Computed values

With HSE06, we obtain for the Ca_Al–N_O complex in alpha-aluminum oxide (charge +1, spin 1/2, about C1 symmetry, nucleus: Ca with 5 O at 2.09 to 2.50 Å and 1 N at 2.40 Å, part of the defect, 2.4 Å from the atom with the most spin) (remark: this charge is never the stable one; the isotropic part lacks core polarization) an isotropic ⁴³Ca hyperfine coupling a of 1.26 MHz and an anisotropic ⁴³Ca hyperfine constant b (A∥ = a + 2b) of -0.15 MHz. With RPBE on r²SCAN geometries, we obtain for one impact of a neutral 25 eV Ar atom on hydroxylated m-HfO2 (001) bearing 7.6 bridge-bonded OH groups per nm² (incident along the normal, aimed at a point 0.1 Å from the highest Hf atom, on a line that passes 1.83 Å from O at the top and 1.78 Å from O 0.3 Å below the top, slab at 0 K, at the moment of the greatest force on the projectile) (remark: not checked against measurements; one trajectory, not a mean) a potential energy relative to the slab at rest and the projectile at infinity of 20.41 eV. With HSE06 ΔSCF on r²SCAN+rVV10 geometries, we obtain for an O atom (in C3H8O3V; bonded to H and V; donating an H bond to O) of the adsorbed product of the step O-VO(OiPr)2* + H2O → O-VO(OH)(OiPr)* + iPrOH (earlier: VO(OiPr)3 binds at O-H and loses OiPr as iPrOH) on (101)-oriented α-cristobalite SiO2 with a single-silanol surface concentration of 4.9 × 10¹⁴ cm⁻² (coverage 0.61 per nm²) (remark: not checked against measurements; the product may have lower forms) a core-level O 1s binding-energy shift (relative to O bonded to V in gaseous VO(OiPr)3) of 1.01 eV. With PBEsol ΔSCF on r²SCAN+rVV10 geometries, we obtain for a surface Zr atom (bonded to 6 O, and to Cl of the adsorbate; 1.5 Å below the adsorbate-free surface's top heavy atom) beside intact adsorbed AlMe2Cl on hydroxylated (-111) surface of monoclinic ZrO2 with 4.5 bridging OH groups per nm² (coverage 0.75 per nm²) (remark: its lab check passed, but had no case like this; partly dissociated, with a bond stretched by over 18%; a bond of the surface opens; less sure for a transition metal in a compound) a ΔEB(Zr 3d5/2) relative to the substrate line of 0.13 eV. With transition-state theory with Eckart tunneling on CCSD(T)//ωB97X-D3(BJ), we obtain for the reaction of Sn(CH3)(OH)3 with H2O to form Sn(OH)4 and CH4 in the gas phase (remark: the same calculation in ωB97M-V missed its lab check on rates; its basis overbinds saddles with such heavy atoms, so the barrier is probably too low) a log10 of the bimolecular rate constant in cm³/(molecule·s) at 100 °C (high-pressure limit) of -32.3, a log10 of the bimolecular rate constant in cm³/(molecule·s) at 200 °C (high-pressure limit) of -28.6, a log10 of the bimolecular rate constant in cm³/(molecule·s) at 300 °C (high-pressure limit) of -26.1 and a log10 of the bimolecular rate constant in cm³/(molecule·s) at 400 °C (high-pressure limit) of -24.3. With CCSD(T) with measured sublimation enthalpies and rev-vdW-DF2's formation energy of the solid, we obtain for the reaction NiCp(NO)(g) + 2 SiH4(g) → NiSi2(s) + CpH(g) + H2(g) + NH3(g) + H2O(g) a change in enthalpy on reaction, ΔH, at 298 K of -4.75 eV. Calculations on the Li_Zn–F_i complex in InGaZnO4 (IGZO) (P2/m) (with its cations ordered, net spin 3 μB at charge +1 and 2 μB at charge 0, in a metastable form at charge 0) with DD-r²SCAN (remark: the same atoms are lower as another defect; such values missed their lab check) yield a vertical emission energy for radiative capture of an electron by the defect in charge state +1 of 1.73 eV and a vertical optical transition energy for hole ionization at q = +1 of 2.35 eV. With r2SCAN, we obtain for ruthenium at the Σ7 (321)[-111] symmetric tilt grain boundary in fcc rhodium (substituting for Rh 1.9 Å from the boundary plane, one solute atom per 0.81 nm²) (remark: this method missed its lab check) an impurity segregation energy with respect to the substitutional position in bulk Rh (negative = attractive) of 0.05 eV. Calculations on substitutional N on the Te site at the Te-core 30° Shockley partial in CdTe (cadmium telluride) (F-43m) (Burgers vector 1/6⟨112⟩, line along ⟨110⟩, glide plane (111), lowest core structure found, one defect per 18.5 Å of line) with r2SCAN (remark: not checked against measurements; includes the potential of a charged line, which depends on the cell) yield a +1/-1 charge-state transition energy at the dislocation core, referenced to the bulk valence band edge of 0.83 eV. Calculations on GaSb (gallium antimonide) (F-43m) (in shear on (001) along [110], other stresses relaxed) with RPBE (remark: not checked against measurements) yield an engineering shear strain γm corresponding to the stress maximum of 28 %. With LDA, we obtain for monoclinic HfO2 (P21/c) alloyed with La and W at 6.25% and 3.12% of the metal sites, respectively (stress-free, one quasi-random Hf29La2WO64 cell) (remark: not checked against measurements) an average high-frequency dielectric constant ε∞ of 5.09. With RPBE on r²SCAN geometries, we obtain for tantalum diffusing by the vacancy mechanism in Nb4N3 (I4/mmm) (on Nb's site, paired with a vacancy of Nb) (remark: not checked against measurements) an impurity–vacancy binding energy (positive if attractive) of 0.08 eV. Calculations on the clean Ir(100) surface after uptake of 10.2 O atoms/nm² (1.18 nm² cell) with r²SCAN+rVV10 (remark: a rebuilt layer, which a real surface needn't reach; from a provisional projection) yield a mean O-Ir ICOHP for added oxygen bonded to 2 Ir of -4.62 eV and a mean oxygen–iridium bond order (ICOBI) for added oxygen bound to 2 Ir of 0.60. Calculations on an ordered monolayer of the thiol C7H8S (R-SH → RS* + H*, R = benzyl, H* on a surface anion) on clean rutile TiO2 (110) surface (2.61 molecules per nm², 1 per cell) with rev-vdW-DF2 (remark: this kind of calculation missed its lab check; sensitive to the slab's thickness; such tilts were far too large) yield a tail tilt angle θ from the surface normal of 59 degrees. Calculations on the reactant complex of the gas-phase abstraction MoHCp(CO)3 + O → MoCp(CO)3 + OH (triplet) with PBE0-D3(BJ)//ωB97X-D3(BJ) (remark: not checked against measurements) yield an enthalpy relative to the separated reactants at 298 K of -111.9 kJ mol⁻¹. With r2SCAN, we obtain for an O atom (bonded to 3 In and 1 Zn; 3.75 Å from the defect) at an O vacancy with one H 2.8 Å away (charge -1; as H on metal; the missing O was bonded to 3 In; the metals nearest to the vacant site are In at 1.4 Å, Zn at 2.0 Å, Zn at 2.4 Å, In at 2.5 Å and Zn at 3.2 Å) in amorphous In-Zn oxide (In:Zn = 2:1) (remark: not checked against measurements; a learned potential made the glass; the structure isn't a minimum in HSE06; it may ionize in a larger cell; metals trap two of the electrons, and in HSE06 such forms are almost never as stable as charge +1; without the cell's charged background, about 0.2 eV higher per unit of positive charge; with the core hole its sign may differ) an O 1s BE shift (initial state only) vs. mean O BE of the defect-free film of -0.13 eV and an initial-state O 1s core-level shift (CLS) from the same atom's binding energy in the pristine structure of -0.14 eV. Calculations on gaseous HfBr3 (name: hafnium tribromide) with binary-encounter-Bethe (BEB) theory on G0W0 levels//ωB97X-D3(BJ) (remark: not checked against measurements) yield a σ_ion (total, electron impact, 50 eV) of 17.0 Å², a σ_ion (total, electron impact, 70 eV) of 17.1 Å², a σ_ion (total, electron impact, 100 eV) of 15.9 Å², a σ_ion (total, electron impact, 200 eV) of 11.9 Å², a σ_ion (total, electron impact, 500 eV) of 6.68 Å² and a σ_ion (total, electron impact, 1000 eV) of 3.98 Å². Calculations on the etch step (*Ge)GeH3 + *Ge-H → *Ge + *Ge + GeH4(g) (GeH4 leaving, with a neighbour's H; once the site has reacted with 2 H2) on H-covered Ge(111) with one adatom bound to each topmost Ge (1.25 nm² cell) with transition-state theory on HSE06-D3(BJ)//r²SCAN+rVV10 (remark: r2SCAN+rVV10 missed its lab check on barriers) yield a base-10 logarithm of the rate constant k (s⁻¹) for crossing the activation barrier at 25 °C of -8.4, a base-10 logarithm of the rate constant k (s⁻¹) for crossing the activation barrier at 250 °C of 1.2 and a base-10 logarithm of the rate constant k (s⁻¹) for crossing the activation barrier at 600 °C of 6.3. Calculations on a Si dangling bond (backed by two Si and one Ge, a centre of the Pb family) with added S near the interface of SiO2/Si0.75Ge0.25(001) interface with the Si0.75Ge0.25 strained to Si (0.9 Å into the Si0.75Ge0.25 from interface 1) with HSE06 (remark: one site in one model; the passivant also bonds to other atoms; the defect moves or rebonds away from this site) yield a net spin magnetic moment in charge state +1 of 0.00 Bohr magnetons, a d_min of the S atom (bond to Si, q = +1) of 2.082 Å and an IAO charge of the S atom, charge state +1 of -0.31 e. With RPBE, we obtain for diffusion of the interstitial H along the coincidence interface of RhAl(110) with O-terminated α-quartz SiO2(0001) (matched at 10:6 surface cells, rotated by 0°, SiO2 strained by 0.9% and -1.1%) (remark: the same calculation in r2SCAN missed its lab check; an idealized interface; metastable, as the host can rebuild around the defect) a ΔEm ([001]) of 1.00 eV, a ΔEm ([1-10]) of 0.92 eV, a lowest-direction migration energy relative to bulk of 0.59 eV and a migration barrier in the easiest direction minus the bulk's, plus the segregation energy of -1.24 eV. With r²SCAN+rVV10, we obtain for the etch step (*N)2Si(OH)2 + H2O(g) → (*N)Si(OH)3 + *NH (H2O breaking the Si-N back bond; once the site has reacted with 1 H2O) on β-Si3N4(10-10) with NH2 and NH coverages of 4.5 and 4.5 nm⁻² (1.32 nm² cell) a highest occupied orbital energy of the initial slab on the absolute vacuum scale of -5.20 eV, an E_LUMO (slab, before reaction, vs. vacuum) of -0.91 eV and a dipole change Δμ per cell along the outward surface normal (TS minus starting surface) of -0.12 e Å. Calculations on an isolated Fe adatom at a close-packed step edge of Mo(110) with RPBE (remark: the same calculation in r2SCAN+rVV10 missed its lab check on metal adatoms) yield an E_ads at the step foot (vs. free atom, negative = bound) of -4.190 eV. With rev-vdW-DF2, we obtain for CH3N(CH3)CH2C(CH3)O* on Al/Ni-terminated NiAl(110) bearing 2.4 pre-adsorbed 1-dimethylamino-2-propoxide (dmap) ligands per nm² (1.64 nm² cell, dmap: 1-dimethylamino-2-propoxide) (remark: the layer has a lower arrangement that the search missed) a net charge of the adsorbed species by Bader analysis of -0.02 e, an adsorption-induced work function shift Δφ of -0.32 eV and a top harmonic vibrational frequency of the adsorbed species of 3048 1/cm. Calculations on inward diffusion of F at the Al/Co-terminated CoAl(110) surface (the most weakly bound atom of an adsorbed layer of 4.4 F atoms/nm² (3 per cell), with the others left on the surface, from its most stable site on the surface to that up to 2.15 Å deep) with BEEF-vdW + harmonic transition-state theory on rescaled rev-vdW-DF2 geometries and vibrations (remark: not checked against measurements) yield a lg(k/s⁻¹) at 200 °C of -35.6, a lg(k/s⁻¹) at 300 °C of -27.2 and a lg(k/s⁻¹) at 400 °C of -21.3. Calculations on B on Mg's site next to Sc on Mg's site in MgO (Fm-3m) (charge 0) with r2SCAN yield a Bader charge of one O atom 2.6 Å from the defect center of -1.68 e, a Bader charge of one O atom 2.9 Å from the defect center of -1.64 e, a Bader charge of one O atom 3.0 Å from the defect center of -1.61 e, a Bader charge of one Mg atom 3.1 Å from the defect center of 1.67 e, a Bader charge of one O atom 3.3 Å from the defect center of -1.62 e and a Bader charge of one Mg atom 3.5 Å from the defect center of 1.65 e. With PBEsol + non-self-consistent spin-orbit coupling on rescaled r²SCAN geometries, we obtain for an isolated 1.17 nm thick (10-10) slab of Al3Pd2 (P-3m1) (10 atomic layers, both faces Al-terminated, 300 K, current along [1-210]) (remark: not checked against measurements) a conductance per unit width in the ballistic limit of 6.94 G₀/nm, an area-specific ballistic conductance G_bal/A of 0.461 ×10¹⁵ S/m², a (G_bal/A)/(G_bal/A)_bulk of 0.830 and a conductivity normalised by its bulk value at the same constant τ of 0.708. With r2SCAN, we obtain for an O atom (bonded to 3 Ga; 2.79 Å from the defect) at an O vacancy holding one H (charge -1; as H on metal; the missing O was bonded to 1 In and 3 Ga; nearest metals Ga at 1.7 Å, Ga at 1.9 Å, Ga at 2.2 Å, In at 2.5 Å and Ga at 3.4 Å) in amorphous In-Ga oxide (In:Ga = 1:2) (remark: not checked against measurements; a learned potential made the glass; it may ionize in a larger cell; metals trap two of the electrons, and in HSE06 such forms are almost never as stable as charge +1; without the cell's charged background, about 0.2 eV higher per unit of positive charge; with the core hole its sign may differ) an O 1s BE shift (initial state only) vs. mean O BE of the defect-free film of -0.33 eV and an initial-state O 1s core-level shift (CLS) from the same atom's binding energy in the pristine structure of 0.04 eV. With rev-vdW-DF2, we obtain for an ordered monolayer of the silanetriol C11H26O4Si (O-H* + R-Si(OH)3 → O-Si(OH)2R* + H2O, R = 11-hydroxyundecyl) on 4H-SiC(0001) with one OH on every top-layer Si atom (4.07 molecules per nm², 1 per cell) (remark: this kind of calculation missed its lab check; on the hexagonally stacked one of this polytype's two terraces; such changes were mostly too negative; the silanes aren't cross-linked; the uncoated slab has two close forms, which differ in work function) a work function shift relative to the uncoated surface, from the vacuum potential step in the absence of band bending of 0.71 eV. Calculations on P63mc GaN containing 2.7×10²¹ cm⁻³ of Ti_Ga substitutional defects (6.25% of Ga sites) (periodic array of neutral dopants, at the undoped r2SCAN lattice, site symmetry m, no spin-orbit coupling) with HSE06 on r²SCAN geometries (remark: not checked against measurements; another form is close in energy, and other methods may prefer it) yield a Ti d-band center (majority spin, in the conduction band) relative to the valence band maximum of 5.50 eV, a lower band edge of the majority-channel Ti d resonance in the conduction band with respect to the VBM of 4.90 eV, an upper edge of the majority-spin Ti d band in the conduction band, above the VBM of 6.21 eV, an occupation of the majority-spin Ti d level in the conduction band of 0.0 % and a Ti weight of the majority-spin Ti d level in the conduction band of 58 %. With PBEsol ΔSCF on r²SCAN+rVV10 geometries, we obtain for an F atom (in F4W; bonded to W, and to W of the surface; F-W 1.99 Å, F-surface W 2.12 Å) of the adsorbed product of the step WF5* → WF4* + F* (earlier: WF6 dissociates at its bond to F) on uncovered (110) face of tungsten (coverage 0.88 per nm²) (remark: not checked against measurements; the product may have lower forms) a F 1s BE shift (after adding the work function of the surface without adsorbates, reference: F attached to W in WF6 vapor) of -3.15 eV. With r²SCAN on r²SCAN+rVV10 geometries, we obtain for the reaction Si-CH3 + H2S → Si-SH + CH4 of one molecule with one Si-CH3 bond in amorphous organosilicate dielectric (SiCOH) containing one -CH3 group per silicon atom (simulated as Si22C22O33H66) (at one 1.84 Å bond picked as typical, with the attacked Si bonded to O at 1.62, O at 1.63, O at 1.63 and C at 1.84 Å, and the leaving C to 3 H and 1 Si at angles of 111°, 111° and 111° to the bond) (remark: not checked against measurements; the glass is a bond-switching model) an encounter complex energy relative to the infinitely separated molecule and glass of 0.00 eV. Calculations on the reaction Hf(CH3)2Cp2* → Hf(cyclo[CCHCHCHCH])(CH3)2(Cp)* + H* on Hf/N-terminated HfN(100) with RPBE//rev-vdW-DF2 (remark: the saddle has no imaginary mode on a rigid slab) yield a transition-state energy referenced to the vapour-phase reactant of 1.16 eV.